Calculated properties

1. Bi₆Cr₂O₁₅ (Ccc2): r2SCAN meta-GGA bismuth 6s occupation number per atom 1.7, mean energy of the filled bismuth 6s states measured from the valence band edge -7.65 eV, bismuth 6p occupation number per atom 1.3, mean energy of the filled bismuth 6p states measured from the valence band edge -2.99 eV, chromium 3d occupation number per atom 3.9, mean energy of the filled chromium 3d states measured from the valence band edge -3.90 eV
2. VCu5Al2 (P4/mmm): r2SCAN meta-GGA unscreened plasma frequency 3.63 eV, root-mean-square Fermi velocity 5.60 ×10⁵ m/s, ρλ 22.2 ×10⁻¹⁶ Ω m², minimum plasma frequency 2.94 eV, largest principal plasma frequency 3.93 eV, resistivity–mean free path product along the best axis 19.0 ×10⁻¹⁶ Ω m²
3. BiSn₂Te₃ (Immm): r2SCAN+rVV10 electric field gradient (EFG) V_zz at bismuth nuclei -20.5 ×10²¹ V/m², η of the EFG at Bi 0.58, Bi NQCC (absolute value) 209 MHz, highest nuclear quadrupole resonance frequency of bismuth 33.9 MHz, electric field gradient (EFG) V_zz at tin nuclei 2.82 ×10²¹ V/m², η of the EFG at Sn 0.04
4. Dy₂Co₃Si₅ (Ibam): r2SCAN meta-GGA shortest Co–Si bond length 2.25 Å, shortest Dy–Si bond length 2.82 Å
5. FeP₂TeO₈ (P1̄): r2SCAN+U elastic modulus c45 -4.5 GPa, elastic modulus c46 -3.0 GPa, elastic modulus c56 -1.5 GPa
6. Cd4MnTe4Se (I-4): HSE06 hybrid DFT calculated E_gap 1.9 eV
7. RbBeTiTe₃ (P2₁/m): HSE06 hybrid DFT calculated smallest direct band-gap energy E_g,dir 0.81 eV
8. Rh₂CrSn (P4/mmm): r2SCAN meta-GGA CIE L* 78, a* value -1, colour coordinate b* 4, C* 5